P on S's site in free-standing monolayer WS2 (2H) under 2% biaxial compression by rev-vdW-DF2 => thermodynamically stable charge state with the Fermi level at mid-gap -1 e
an adatom of Ti on free-standing monolayer MoS2 (2H) under 2% biaxial compression by dielectric-dependent range-separated hybrid r²SCAN => thermodynamically stable charge state with the Fermi level at mid-gap 1 e, upper limit of the stable charge-state range 2 e, lowest thermodynamically stable charge state -1 e
a vacancy of In beside an adatom of H in free-standing monolayer InSe by r²SCAN+rVV10 => thermodynamically stable charge state with the Fermi level at mid-gap 0.00 e
Ru on Se's site in free-standing monolayer 2H-MoSe2 by hybrid DFT (HSE06) (remark: a charge is only barely stable) => thermodynamically stable charge state with the Fermi level at mid-gap 0.00 e, upper limit of the stable charge-state range 1 e, lowest thermodynamically stable charge state -1 e